Task: estimate the HSE result for a nitrogen–aluminum defect pair (NO–AlY) in C-type Y2O3 (charge 0, spin 1/2, on the Y site with 6 O at a mean 2.28 Å, about C1 symmetry, nucleus: Y with 5 O at 2.23 to 2.34 Å and 1 N at 2.46 Å, 2.46 Å from the atom with the most spin) (remark: the isotropic part lacks core polarization).
Answer: ⁸⁹Y hyperfine A-tensor eigenvalue of smallest magnitude 5.55 MHz, intermediate-magnitude principal component of A(⁸⁹Y) 6.16 MHz and ⁸⁹Y hyperfine A-tensor eigenvalue of largest magnitude 6.55 MHz

Task: estimate the HSE result for an yttrium–lanthanum defect pair (YHf–LaHf) in m-HfO2 (charge -1, spin 1/2, about C1 symmetry, nucleus: Y with 7 O at 2.15 to 2.46 Å, part of the defect, 2.17 Å from the atom with the most spin) (remark: this charge is never the stable one; the isotropic part lacks core polarization).
Answer: ⁸⁹Y hyperfine A-tensor eigenvalue of smallest magnitude 6.93 MHz, intermediate-magnitude principal component of A(⁸⁹Y) 8.28 MHz and ⁸⁹Y hyperfine A-tensor eigenvalue of largest magnitude 8.83 MHz

Task: estimate the HSE result for a hydrogen–yttrium defect pair (H_i–Y_Hf) in ordered Hf0.5Zr0.5O2 in Pc (polar orthorhombic phase, Hf and Zr in alternate (001) planes, charge -1, spin 1/2, about C1 symmetry, nucleus: Y with 7 O at 2.16 to 2.38 Å and 1 H at 2.41 Å, part of the defect, 3.39 Å from the atom with the most spin) (remark: hardly checked against measurements for such a metal; this charge is never the stable one; the isotropic part lacks core polarization).
Answer: ⁸⁹Y hyperfine A-tensor eigenvalue of smallest magnitude 0.64 MHz, intermediate-magnitude principal component of A(⁸⁹Y) 2.22 MHz and ⁸⁹Y hyperfine A-tensor eigenvalue of largest magnitude 2.45 MHz

Task: estimate the HSE result for an yttrium–fluorine defect pair (YGe–FO) in α-quartz GeO2 in P3_121 (charge -1, spin 1/2, about C1 symmetry, nucleus: Y with 3 O at 2.06 to 2.09 Å and 1 F at 2.16 Å, part of the defect, 3.11 Å from the atom with the most spin) (remark: this charge is never the stable one; the isotropic part lacks core polarization).
Answer: ⁸⁹Y hyperfine A-tensor eigenvalue of smallest magnitude -19.8 MHz, intermediate-magnitude principal component of A(⁸⁹Y) -19.9 MHz and ⁸⁹Y hyperfine A-tensor eigenvalue of largest magnitude -28.2 MHz